At the DFT (r2SCAN) level, a nearest-neighbor V_O–V_In pair in c-In₂O₃ (q = -1, 6-fold coordinated In site, host In–O bond lengths 2.13–2.23 Å) shows a Bader charge of O (mean over 2 atoms 2.4 Å from the defect's centre) of -1.25 e, a Bader charge of In (one atom 2.8 Å from the defect's centre) of 1.86 e, a Bader charge of O (one atom 2.8 Å from the defect's centre) of -1.25 e, a Bader charge of O (one atom 3.0 Å from the defect's centre) of -1.25 e, a Bader charge of In (one atom 3.1 Å from the defect's centre) of 1.86 e and a Bader charge of In (one atom 3.2 Å from the defect's centre) of 1.86 e.
At the transition-state theory on r2SCAN+rVV10 level, HfCl4 adsorbed on a full inhibitor layer of butanethiol (bound by BuSH → C4H9S* + ½ H2; 6.1 per nm²), less one molecule per cell, on clean Cu(111) (1.48 nm² of surface per supercell) (remark: not checked against measurements; with estimated vibrations) shows a Arrhenius activation energy of molecular desorption (250 °C) of 0.40 eV, a log10 of the prefactor of molecular desorption in s⁻¹ (250 °C) of 16.5, a log10 of the rate constant of molecular desorption in s⁻¹ (150 °C) of 11.6 and a log10 of the rate constant of molecular desorption in s⁻¹ (250 °C) of 12.6.
According to optB88-vdW//rev-vdW-DF2, dissociation of adsorbed CH₃C(O)CC(CH₃)O into CH₃CCC(CH₃)O* and O* on Al-terminated RuAl(100) (remark: the same calculation in rev-vdW-DF2 missed its lab check) has an activation barrier from the adsorbed reactant of 1.02 eV.
At the optB88-vdW//rev-vdW-DF2 level, Ru(CF3C(O)CC(CF3)O)(hfac)(CO)2 adsorbed on Ru(0001) (hfac: hexafluoroacetylacetonate) (remark: the same calculation in rev-vdW-DF2 missed its lab check) shows a formation energy (against Ru(s), CH4(g), H2O(g), HF(g) and H2(g)) of 18.52 eV.
According to optB88-vdW//rev-vdW-DF2, MoCl₅* + Si* -> MoCl₄* + SiCl* on Mo (321) (remark: the same calculation in rev-vdW-DF2 missed its lab check; the barrier may be far too high, as the path may not begin at the reactant's lowest pose; only an estimate, as no saddle converged) has an activation barrier from the separately adsorbed reactants of 1.99 eV.
At the rev-vdW-DF2 level, substitutional B at the Ni site 4.0 Å below the Ni/Si-terminated NiSi(111) surface (c > a > b cell setting) shows a height of B above the clean surface's top atoms of -3.89 Å, a displacement of B from the lattice site of 0.72 Å, a distance from B to the nearest Si of 2.02 Å, a distance from B to the nearest Ni of 2.10 Å, a Bader charge of B of -1.51 e and a largest displacement of a host atom of 0.42 Å.
At the DFT (r2SCAN) level, one Ga interstitial in carbon-doped oxide (SiCOH) with one in four bridges being CH₂ (+3 charge state, Fermi level at the middle of the gap, averaged over supercells using the most stable site in each) (remark: not checked against measurements; the glass is a bond-switching model) shows a solution energy (against bulk Ga) of 7.88 eV and a solution energy (against a free Ga atom) of 5.05 eV.
At the ωB97M-V//ωB97X-D3(BJ) level, the gas-phase dissociative ionization e⁻ + SiF4(NHMe2) → SiF4 + HNMe2⁺ + 2 e⁻ (remark: not checked against measurements) shows a thermochemical threshold energy at 0 K of 8.74 eV.